Formula & Space group & Case & Theory & Remark & Result & experiment \\
\hline
TiZr$_{3}$O$_{8}$ & I$\bar{4}$2m, No. 121 & $\mathrm{Va_{O}}$[0] (3-fold site), 24-atom cell, from the pure elements & DFT-PBEsol & - & ΔE$_{f}$ 5.80 eV & - \\
Cd$_{3}$ZnSe$_{8}$ & R$\bar{3}$, No. 148 & - & DFT-PBEsol & - & formation energy from the elements -0.32 eV/atom & - \\
Zr2Pd3Te10 & P-1 & neutral Te vacancy (site 5 of 5), 30-atom cell, from the pure elements & rVV10 & - & ΔE$_{f}$ 1.25 eV & - \\
Mg3N2 & Ia-3 & Ru substituting for Mg, 1 in 24 & DSH & - & theoretical largest E$_{g}$ near the Fermi energy 1.769 eV; theoretical HOMO-LUMO energy gap ΔE$_{HL}$ 1.769 eV & undoped Mg3N2 (anti-bixbyite, Ia-3): band gap = 2.8 eV \\
AgPd$_{2}$Y$_{5}$ & Fmmm, No. 69 & $\mathrm{Va_{Y}}$[0] (3-fold site), 32-atom cell & DFT-r2SCAN & - & electronic density of states near the Fermi level (within about 0.4 eV) 1.019 states/eV per atom & - \\
scandium(III) selenide & R$\bar{3}$m, No. 166 & freestanding sheet, 2 layers & vdW-DF & - & EA 4.82 eV & - \\
Ni2B & Fm-3m & (110) surface, 8.5 Å film & DFT-PBEsol & - & theoretical band-gap energy 0.00 eV & bulk Ni2B (I4/mcm): band gap = 0 eV (metallic, no gap) \\
Ni2AgCuAl6 & P3m1 & (11-20) surface, 8.2 Å film & DFT-r2SCAN & - & vacuum work function 4.64 eV & - \\
Mn$_{2}$BaGe$_{2}$ (101) surface & I4/mmm, No. 139 & 11.5 Å film & DFT-PBEsol & - & magnetic moment per atom 1.00 μB per atom & - \\
Ag$_{4}$GeSb$_{3}$Te$_{8}$ & R$\bar{3}$m, No. 166 & $\mathrm{P_{Te}}$ (next to 3 Ag and 3 Sb), 1 in 16 & r2SCAN+SOC & - & electronic density of states near the Fermi level (within about 0.4 eV) 0.299 states/eV per atom & - \\
NbSe2Cl2 & P-1 & sheet, 2 layers & HSE06+D3 & - & valence band maximum below the vacuum level 5.84 eV & - \\
Heusler YAu2In & Fm-3m & (110) surface, 7.3 Å film & v2-sregTM & - & electronic density of states near the Fermi level (within about 0.2 eV) 0.503 states/eV per atom & - \\
copper germanide & P6$_{3}$/mmc, No. 194 & $\mathrm{Cu_{Ge}}$[0], 24-atom cell & DFT-PBEsol & - & electronic density of states near the Fermi level (within about 0.4 eV) 0.297 states/eV per atom & - \\
Cd2SnSe4 & I-4 & V substituting for Sn, 1 in 5 & DD-RSH-CAM & doubtful & theoretical largest E$_{g}$ near the Fermi energy 2.325 eV & - \\
CrSnInF$_{6}$ & P3, No. 143 & freestanding sheet, 1 layer & rev-vdW-DF2 & - & formation energy from the elements -2.31 eV/atom & - \\
SnGe3Se8 & C2 & Si substituting for Ge (site 2 of 2), 8.33% Si & DFT-HSE06 & - & theoretical largest E$_{g}$ near the Fermi energy 2.556 eV; theoretical HOMO-LUMO energy gap ΔE$_{HL}$ 2.556 eV & - \\
TiSi4C5 & Imm2 & Ge substituting for C (next to 4 Si), 1 in 25 & DFT-r2SCAN & - & theoretical largest E$_{g}$ near the Fermi energy 0.968 eV; theoretical HOMO-LUMO energy gap ΔE$_{HL}$ 0.968 eV & - \\
CoTaSi & Pnma, No. 62 & $\mathrm{Hf_{Ta}}$, 1 in 8 & DFT-r2SCAN & - & substitution energy -0.32 eV & - \\
Sn$_{2}$Ge$_{6}$Se$_{7}$Te & Pm, No. 6 & $\mathrm{Va_{Ge}}$[0] (site 6 of 6), 32-atom cell & rev-vdW-DF2 & - & theoretical largest E$_{g}$ near the Fermi energy 0.542 eV; theoretical HOMO-LUMO energy gap ΔE$_{HL}$ 0.000 eV & - \\
BiSbTe2Se & - & neutral Se-on-Te antisite (site 1 of 4) in a sheet, 20-atom cell & DFT-r2SCAN & - & vertical distance between the top and bottom atoms 7.673 Å; avg. 1NN radial relaxation around the defect (+ outward, − inward) -0.033 Å; maximum change in position of a host atom 0.174 Å & - \\
CoCu6 & R-3m & - & DFT-PBEsol & - & electronic density of states near the Fermi level (within about 0.2 eV) 0.493 states/eV per atom; degree of spin polarisation around E$_{F}$ -35.61 %; G$_{VRH}$ 67.33 GPa; VRH-averaged elastic modulus E 179.3 GPa; elastic stiffness c11 297.4 GPa; elastic stiffness c12 133.3 GPa & - \\
Ga$_{4}$PdIr$_{2}$Ba & R$\bar{3}$m, No. 166 & $\mathrm{Va_{Ga}}$[0] (10-fold site), 32-atom cell, from the pure elements & r2SCAN+SOC & doubtful: it includes the strain energy of another functional's geometry & ΔE$_{f}$ 1.49 eV & - \\
AlGa$_{7}$N$_{8}$ & P3m1, No. 156 & $\mathrm{C_{N}}$ (site 6 of 8), 12.5% C & DFT (LDA) & doubtful: the k-mesh, or the interpolation on it, may be too coarse & net magnetic moment of the simulation cell (spin only) 0.186 Bohr magnetons; largest local spin magnetic moment μ$_{spin}$ 0.095 Bohr magnetons & - \\
SnZn$_{4}$Au$_{3}$Ca$_{2}$ & C222, No. 21 & $\mathrm{Pd_{Au}}$ (8-fold site), 1 in 9 & DFT-PBEsol & - & electronic density of states near the Fermi level (within about 0.4 eV) 0.407 states/eV per atom & - \\
FePd5 & - & (010) film, about 11 Å thick, with Cu for the outermost Pd & DFT-r2SCAN & - & magnetic moment per atom 0.72 μB per atom & - \\
Ni$_{12}$VSb$_{3}$ & P4/mmm, No. 123 & $\mathrm{Al_{Ni}}$ (site 5 of 5), 4.17% Al & DFT-r2SCAN & - & a-axis length 3.654 Å; cell length c 14.77 Å; ⟨d$_{NN}$⟩ (dopant site, 12-fold coordination) 2.633 Å; per-atom volume change ΔV/V$_{0}$ 1.343 % & - \\
Sn$_{4}$Cu$_{3}$Au (10$\bar{1}$0) surface & P$\bar{3}$m1, No. 164 & 10.8 Å film & DFT-r2SCAN & - & vacuum work function 4.47 eV & - \\
Pt$_{2}$CoZr & - & film with its surfaces parallel to the (100) planes, about 8 Å thick ({110} on the underlying tetragonal axes), with Ir for the outermost Co & DFT-PBEsol & - & vacuum work function 4.41 eV & - \\
Ag$_{2}$S$_{3}$ (100) surface & Fdd2, No. 43 & 12.0 Å film & WC & - & EA 4.43 eV & - \\
MoW$_{2}$Nb$_{2}$ (010) surface & Fmm2, No. 42 & 9.0 Å film & DFT-HSE06 & - & theoretical band-gap energy 0.00 eV & - \\
MoW$_{5}$Ta & Fmm2, No. 42 & - & BEEF-vdW & doubtful: it includes the strain energy of another functional's geometry & formation energy from the elements -0.03 eV/atom & - \\
Te$_{3}$As$_{4}$ & C2/m, No. 12 & - & rev-vdW-DF2 & - & theoretical band-gap energy 0.00 eV & - \\